Computed values

ytterbium rhenium oxide YbRe₂O₈ (P3̄m1) | r²SCAN+rVV10 | electron effective mass: 1.30 mₑ
bismuth gallium oxide Bi₃Ga₅O₁₂ (Ia3̄d) | DFT (r2SCAN) | electron effective mass: 2.10 mₑ
Cs₂UO₂Se₂ (C2/m) | r²SCAN+rVV10 | electron effective mass: 9.20 mₑ
lithium radium arsenide LiRaAs (P6₃/mmc) | r²SCAN+rVV10 | electron effective mass: 0.19 mₑ
PbFCl-type calcium hydride bromide | r²SCAN+rVV10 | electron effective mass: 0.75 mₑ
chromium iridium bromide CrIrBr₆ (C2) | r²SCAN+U+rVV10 | electron effective mass: 3.30 mₑ
CmBN₂ (R3̄c) | DFT (r2SCAN) | electron effective mass: 1.30 mₑ
Ba4OCl6 (P63mc) | r²SCAN+rVV10 | electron effective mass: 0.57 mₑ
Cs₄SiS₄ (P4₂/nmc) | r²SCAN+rVV10 | electron effective mass: 0.66 mₑ
La₂Sb₂O₇ (P1) | DFT (r2SCAN) | electron effective mass: 0.71 mₑ
rubidium silver technetium fluoride RbAgTcF₆ (P3̄1c) | DFT (r2SCAN) | electron effective mass: 15.00 mₑ
cesium lithium silver chloride Cs₂LiAgCl₄ (P4mm) | r²SCAN+rVV10 | electron effective mass: 0.43 mₑ